Task: estimate the HSE06 result for triclinic C4H24Cl2N8NiO8Se4 (P-1) (on the lattice of C4H24Cl2N8NiO8S4).
Answer: net magnetic moment μ 0.04 μ_B/atom

Task: estimate the MS0 result for PuNTe (P4/nmm) (+3% biaxial strain in the (001) plane).
Answer: net magnetic moment μ 1.15 μ_B/atom

Task: estimate the LDA result for monoclinic V2ZrS4 (Cm).
Answer: net magnetic moment μ 0.03 μ_B/atom

Task: estimate the WC result for tetragonal SnGaIr2Fe4 (P-4m2).
Answer: net magnetic moment μ 1.28 μ_B/atom

Task: estimate the PBEsol result for orthorhombic Fe5TiB2 (Immm).
Answer: net magnetic moment μ 1.10 μ_B/atom

Q: What does r2SCAN give for trigonal AlFeCu2O4 (P-3m1) (+3% biaxial strain in the (10-10) plane)?
A: The net magnetic moment μ is 0.62 μ_B/atom.

Q: What does HSE06 give for CrRh3 (Pm-3m) (spins parallel)?
A: The net magnetic moment μ is 0.51 μ_B/atom.

Q: What does HSE06 give for rhombohedral Cr2Hf3C2N3 (R3m)?
A: The net magnetic moment μ is 0.52 μ_B/atom.

Q: What does PBEsol give for tetragonal Mn3P (I-4) (+1.6% uniaxial strain along [001], other dimensions held) (remark: doubtful)?
A: The net magnetic moment μ is 0.19 μ_B/atom.

Q: What does TM give for cubic CoFeReGe (F-43m)?
A: The net magnetic moment μ is 0.93 μ_B/atom.

Task: estimate the MS-PBEl result for rhombohedral MoNb2TiO6 (R3).
Answer: net magnetic moment μ 0.20 μ_B/atom

Q: What does rev-vdW-DF2 give for monoclinic VMo2S6 (C2/m)?
A: The net magnetic moment μ is 0.02 μ_B/atom.

Task: estimate the MS-PBEl result for cubic Pd3PuC (Pm-3m).
Answer: net magnetic moment μ 1.03 μ_B/atom

Q: What does MS-PBEl give for cubic InCuMn2 (F-43m)?
A: The net magnetic moment μ is 0.05 μ_B/atom.

Task: estimate the PBEsol result for triclinic CuPd4Mn (P-1).
Answer: net magnetic moment μ 0.00 μ_B/atom

Q: What does r2SCAN give for orthorhombic Ni6Co2FeMn3 (Pmm2) (remark: doubtful: the cell isn't fully relaxed)?
A: The net magnetic moment μ is 1.81 μ_B/atom.

Q: What does PBEsol give for Zn3PrBi2 (P-3m1)?
A: The net magnetic moment μ is 0.41 μ_B/atom.

Q: What does LDA give for tetragonal MnBaAs (P4/nmm)?
A: The net magnetic moment μ is 0.59 μ_B/atom.

Task: estimate the HSE06 result for trigonal ZrVS2Se2 (P-3m1) (at 1 GPa).
Answer: net magnetic moment μ 0.17 μ_B/atom

Q: What does PBEsol give for tetragonal Zn4FeTi5 (P4/mmm)?
A: The net magnetic moment μ is 0.02 μ_B/atom.

Task: estimate the rev-vdW-DF2+SOC result for trigonal Pt2VS6 (P-3m1) (at 2 GPa).
Answer: net magnetic moment μ 0.13 μ_B/atom

Task: estimate the PBEsol result for trigonal Co8MoNb2Ta (P3m1).
Answer: net magnetic moment μ 0.18 μ_B/atom

Q: What does v2-sregTM give for tetragonal GaNi2Fe (I4/mmm) (on the lattice of FePt2Ga)?
A: The net magnetic moment μ is 1.04 μ_B/atom.
Experiment gives unstrained GaNi2Fe (orthorhombic martensite) a saturation moment per atom of 0.792 μB (5 K).

Task: estimate the HSE06 result for rhombohedral Ni3CaSiGe3O12 (R-3).
Answer: net magnetic moment μ 0.30 μ_B/atom

Q: What does WC give for hexagonal MnTe (P63/mmc)?
A: The net magnetic moment μ is 0.00 μ_B/atom.

Q: What does r2SCAN give for orthorhombic Co3PtB2 (Fmm2)?
A: The net magnetic moment μ is 0.71 μ_B/atom.

Q: What does rev-vdW-DF2 give for TiNi6Zn (P-6m2)?
A: The net magnetic moment μ is 0.06 μ_B/atom.

Task: estimate the PBEsol result for CeCu2Al3 (P6/mmm).
Answer: net magnetic moment μ 0.09 μ_B/atom

Task: estimate the HISS result for rhombohedral Co4NiGe2 (R-3m) (-0.75% biaxial strain in the (0001) plane).
Answer: net magnetic moment μ 1.04 μ_B/atom

Q: What does r2SCAN give for trigonal ZnCoBa2O2S2 (P3m1) (on the lattice of Sr2CoZnO2S2)?
A: The net magnetic moment μ is 0.38 μ_B/atom.

Q: What does OFR2 give for triclinic Ni4Pt7 (P-1) (+2% biaxial strain in the (010) plane)?
A: The net magnetic moment μ is 0.48 μ_B/atom.

Q: What does r2SCAN give for rhombohedral IrFe6Si (R-3m) (on the lattice of Fe6IrGa)?
A: The net magnetic moment μ is 2.16 μ_B/atom.